Calculations on beta-brass (CuZn) with DFT-r2SCAN yield a magnetic moment of 0.0 μB/atom.

Calculations on ScGaF6 [R-3] with DFT-r2SCAN yield a magnetic moment of 0.0 μB/atom.

Calculations on TiVN$_2$ [#194] with DFT-r2SCAN yield a magnetic moment of 0.0 μB/atom.

Calculations on NaH (sodium hydride) [#216] with r²SCAN+rVV10 yield a magnetic moment of 0.0 μB/atom.

Calculations on Ba2OsC2 [P-3m1] with DFT-PBE yield a magnetic moment of 0.0 μB/atom.

Calculations on ThRu$_2$SiC [#63] with DFT-r2SCAN yield a magnetic moment of 0.0 μB/atom.

With DFT-PBEsol, we obtain for Zr2Nb3Al [R-3m] a magnetic moment of 0.0 μB/atom.

With DFT-PBEsol, we obtain for O3-NaScO$_2$ a magnetic moment of 0.0 μB/atom.

Calculations on SrIn$_8$ [#139] with DFT-r2SCAN yield a magnetic moment of 0.0 μB/atom.

Calculations on CsSbAsF$_7$ [#8] with DFT-r2SCAN yield a magnetic moment of 0.0 μB/atom.

Calculations on BeP2O4F4 [C2/c] with DFT-r2SCAN yield a magnetic moment of 0.0 μB/atom.

Calculations on W$_2$Ga$_5$ [#127] with r²SCAN+rVV10 yield a magnetic moment of 0.0 μB/atom.

With r²SCAN+rVV10, we obtain for PtInSn [#216] a magnetic moment of 0.0 μB/atom.

Calculations on BiAlCl$_6$ [#148] with r²SCAN+rVV10 yield a magnetic moment of 0.0 μB/atom.

Calculations on ZnP$_2$S$_4$ [#9] with DFT-r2SCAN yield a magnetic moment of 0.0 μB/atom.

Calculations on SrNiO2 [Cmcm] with DFT-r2SCAN yield a magnetic moment of 0.0 μB/atom.

With r²SCAN+rVV10, we obtain for Al4CrO5(OH)5 [Cmc21] a magnetic moment of 0.0 μB/atom.

With DFT-r2SCAN, we obtain for ThNi2 [P6/mmm] a magnetic moment of 0.0 μB/atom.

Calculations on KC4N3 [P-1] with DFT-r2SCAN yield a magnetic moment of 0.0 μB/atom.

Calculations on TlCuSn$_4$Te$_5$ [#82] with DFT-r2SCAN yield a magnetic moment of 0.0 μB/atom.

With r²SCAN+rVV10, we obtain for Na$_2$Ba$_3$Te$_2$F$_4$ [#139] a magnetic moment of 0.0 μB/atom.

With DFT-PBE, we obtain for ReGa3 [Cmmm] a magnetic moment of 0.0 μB/atom.

With DFT-r2SCAN, we obtain for CaPd$_2$Ge$_2$ [#129] a magnetic moment of 0.0 μB/atom.

With DFT-r2SCAN, we obtain for LaB$_2$O$_4$Cl [#2] a magnetic moment of 0.0 μB/atom.